Simulation summary

Al6P5As (Pm, monoclinic) was studied in rSCAN, where its calculated Eg (direct) equals 1.786 eV.

CrBO3 (chromium(III) borate) (R-3c, rhombohedral) (AFM, alternating (0001) planes) was studied in PBE+U, where its calculated Eg (direct) equals 3.335 eV.